Within DFT (r2SCAN), an O vacancy with added H near the Al2O3/As-terminated GaAs(001) interface (1.8 Å into amorphous Al2O3 from interface 1, the upper As-terminated GaAs(001) face against Al2O3) (remark: one site in one model; not checked against measurements) is found to have a binding energy (positive if bound) relative to interstitial H 4.4 Å into the amorphous Al2O3 (Fermi level at the VBM of GaAs) of 0.42 eV, a binding energy (positive if bound) relative to interstitial H 4.4 Å into the amorphous Al2O3 (Fermi level at mid-gap of GaAs) of 0.24 eV and a binding energy (positive if bound) relative to interstitial H 4.4 Å into the amorphous Al2O3 (Fermi level at the CBM of GaAs) of 0.24 eV.